crystal; space group; system; method; result
Ni₂PdGe₄; R3̄m; under biaxial strain of +4.5% in the (0001) plane; HSE06; lowest optical phonon at the zone centre (negative if imaginary) 53.02 cm⁻¹
ordered Mo₀.₇₅W₀.₂₅O₃; Cm; at a pressure of 6 GPa; r2SCAN; "lowest optical phonon at the zone centre (negative if imaginary) -115.2 cm⁻¹; mean electronic relative permittivity 5.391; long-wavelength refractive index (mean over directions) 2.322"
ordered MoGe₀.₄Si₀.₆; P4/mmm; -; PET-OMAD-S (machine-learned potential); lowest optical phonon at the zone centre (negative if imaginary) 53.53 cm⁻¹
A15 AuTa₃; Pm3̄n; (001) plane strained biaxially by +1%, remaining dimensions unchanged; HSE06; lowest optical phonon at the zone centre (negative if imaginary) 74.51 cm⁻¹